Calculated properties

[HSE06 on r²SCAN geometries] reduced-density amorphous InGaZnO4 (ρ = 5.53 g cm⁻³), O atom (bonded to 2 In and 1 Ga; 2.85 Å from the defect) at interstitial H (charge -1; as H on metal; nearest metals Zn at 1.6 Å, Zn at 1.7 Å, In at 2.3 Å, Ga at 3.3 Å and Zn at 3.5 Å) (remark: such values missed their lab check; a learned potential made the glass; usually not the lowest form at this charge): quadrupole coupling C_Q of ¹⁷O = 5.69 MHz